Computed values

rev-vdW-DF2 predicts that Ta(CH₃)₃Cl₂ on Al-terminated Al₃Ta(110) with 17.2 preadsorbed Al atoms per nm² (A = 1.4 nm²) has a Bader charge on the adsorbate (net) of -0.14 e, a ΔΦ_ads of -0.09 eV and a largest harmonic frequency of the adsorbed species of 3034 cm-1.

r²SCAN+rVV10 predicts that a Ge dangling bond (backed by two Ge and one O) near the interface of GeO2 on Ge(001) (0.9 Å into the Ge from interface 1, total charge 0, reaction: Ge• + HF → Ge-F + H) (remark: one path at one site in one model; a route with other bond changes is lower; an end point may not be fully relaxed; the climb out of an intermediate well exceeds this barrier; more than one step, with one saddle converged; the path dips below its end; not checked against measurements) has an E_a,rev of 0.15 eV.

r2SCAN meta-GGA predicts that interstitial F at the coincidence interface of C54 TiSi2(001) with N-terminated wurtzite AlN(000-1) (one solute atom per 0.79 nm², matched at 4:9 surface cells, rotated by 0.1°, AlN strained by 2.5% and 1.9%, with a the shortest axis and c the longest) (remark: not checked against measurements; an idealized interface, with no sites tried inside the AlN; the fracture surfaces are metastable; a lower, rearranged form on a fracture surface isn't counted; the conductor would break within itself first; includes a transfer of charge that parted faces wouldn't have) has a free-surface segregation energy (interstitial, bulk TiSi₂ reference, solute on the AlN fracture face, negative = binding) of -2.28 eV.

rev-vdW-DF2 gives the elementary step SiH₃CH₃* → SiH₂CH₃* + H* on the Si termination of Mo₃Si(110) at 11.1 nm⁻² C precoverage (A = 1.35 nm²) (remark: the layer has a lower arrangement that the search missed; the surface itself rearranges; counts from the reactant's rearranged layer; may include a further rebuilding of the surface) a Si–H distance in the transition state, breaking bond of 1.74 Å, an abs(ν_imag) at the TS, rigid slab of 200 cm-1, a net Bader charge of the adsorbate at the transition state of -0.12 e and a ZPE(TS) − ZPE(reactant state) of -0.04 eV.

r²SCAN ΔSCF on HSE06 geometries predicts that an O atom (bonded to 4 Zr at 2.04 to 2.30 Å; 2.4 Å from the defect's centre; 6.0 Å into the amorphous ZrO2 from the other interface) at an O vacancy (charge +1; spin moment 1 μB; 5.7 Å into the amorphous ZrO2 from the interface) in a stack of a-ZrO₂-coated a-Al₂O₃ (remark: atoms' shifts narrowly missed their lab check; one small model of the interface; the mean of any spin-split line) has a ΔBE(O 1s) vs. the interior mean of defect-free amorphous ZrO₂ of 0.86 eV.

r²SCAN+rVV10 with HSE06 band edges gives the Feᵢ defect in rhombohedral bismuth selenide (remark: a lower state may be missing; unreliable, as a larger cell changes the relaxation energy greatly; this method missed its lab check on levels) a reorganization energy for hole capture by the q = +2 defect of 0.45 eV.

HSE06 on r²SCAN geometries gives an O atom (bonded to 4 In; 2.86 Å from the defect) at interstitial H (charge -1; as a hydroxyl; nearest metals In at 2.6 Å, In at 2.6 Å, Ga at 2.8 Å, Ga at 2.9 Å and In at 2.9 Å) in a-In-Ga-O (cation ratio In:Ga = 2:1) (remark: such values missed their lab check; a learned potential made the glass; it may ionize in a larger cell; metals trap two of the electrons, and in HSE06 such forms are almost never as stable as charge +1; includes a lasting rearrangement of the glass) a ¹⁷O NMR quadrupolar coupling parameter C_Q of 1.99 MHz.

DFT (PBEsol) gives Sn migration by the vacancy mechanism in BN (space group F-43m) (path: the lowest for long-range travel, on B's site, paired with a vacancy of B, charge -2) (remark: not checked against measurements) a lowest eigenvalue of the saddle-point elastic dipole tensor relative to the orientation-averaged ground state (positive for lattice expansion) of -9.5 eV, an intermediate principal value of the saddle-point elastic dipole tensor relative to the orientation-averaged ground state (positive = expansive) of -1.3 eV and a largest principal value of the saddle-point elastic dipole tensor relative to the orientationally averaged ground-state dipole tensor (positive for lattice expansion) of 18.6 eV.

PBEsol on HSE06 geometries gives Li on Al's site in wurtzite AlN (space group P63mc) (charge 0, spin 1, about Cs symmetry, nucleus: Al with 4 N at 1.87 to 1.89 Å, 1.89 Å from the atom with the most spin, mean of 2 alike) a net unpaired spin inside the atomic Voronoi polyhedron of 0.000 electrons.

rev-vdW-DF2 predicts that an ordered monolayer of the amine C6H7N (R-NH2 → RNH2*, R = phenyl) on pristine (0001) surface of hexagonal La₂O₃ (areal density 2.99 nm⁻², 2-molecule supercell) has a mean molecule–substrate bond count of 1 per molecule and a mean bond length between adsorbate N and surface La of 2.83 Å.

RPBE gives Os_1 on Ru(101̄0) (remark: the same calculation in r2SCAN+rVV10 missed its lab check on metal adatoms; the program warned about an electronic state; functionals disagree on its spin; the slab's magnetism may be an artefact) an E_ads (vs. isolated atom, negative = bound) of -6.122 eV.

r2SCAN meta-GGA predicts that the Va_Zn–Sn_In center in IGZO (space group P2/m) (cations ordered, In site, first shell of 6 O with mean distance 2.19 Å, m_tot = 1 μB at q = 0 and 0 μB at q = -1) (remark: one charge is never the lowest (negative U); from an extrapolated curve; such barriers missed their lab check, and real ones can be far lower) has a Marcus-theory energy barrier to electron capture, initial charge 0 of 0.87 eV, a ΔE_b for hole capture, q = -1 (classical, from potential energy curves along the configuration coordinate) of 0.02 eV and a Marcus barrier for hole capture in charge state -1 of 0.02 eV.